* sodium disilicate (Na₂Si₂O₅) (Ccc2), (001)-plane biaxial strain: +1%, cell clamped out of plane: PBE electron effective mass 0.51 m_e
* TaW₂ (Fmmm): r2SCAN volume 16.5 Å³/atom
* indium monotelluride (InTe), freestanding sheet: PBEsol lowest optical phonon at the zone centre (negative if imaginary) 31.05 cm⁻¹
* BaCaTi2O6 (Fm-3m): PBEsol volume 12.0 Å³/atom